HSE06 gives an O vacancy with added S near the interface of amorphous Al2O3 on amorphous InGaZnO4 (0.7 Å into the amorphous InGaZnO4 from interface 2) (remark: one site in one model; one charge is only metastable; the glass itself may hold the carrier; the passivant doesn't stay bonded at the defect; includes a wider rearrangement of the stack; an unsure charge correction; its depth differs with its charge; this method missed its lab check) a (+6/+5) charge transition level above the a-InGaZnO$_4$ VBM of 3.48 eV.
TASK gives N on O's site with added H near the interface of amorphous SiO2 on amorphous InGaZnO4 (6.3 Å into the amorphous InGaZnO4 from interface 2) (remark: one site in one model; an unsure charge correction; the same calculation in HSE06 missed its lab check) a (+2/0) charge transition level above the a-InGaZnO$_4$ VBM of 1.01 eV.
r²SCAN gives extra O atom at an interstitial site near the amorphous HfO$_2$/amorphous InGaZnO$_4$ interface (0.8 Å into the amorphous InGaZnO4 from interface 2, bonded to 1 Hf + 1 In + 1 O at charge +1, bonded to 1 Ga + 2 Hf at charge -2) (remark: one site in one model; a metastable level in HSE06; the glass itself may hold the carrier; includes a wider rearrangement of the stack; the defect moves or rebonds away from this site; not converged with the cell's size; its depth differs with its charge; the same calculation in HSE06 missed its lab check) a (-1/-2) charge transition level above the a-InGaZnO$_4$ VBM of 0.89 eV.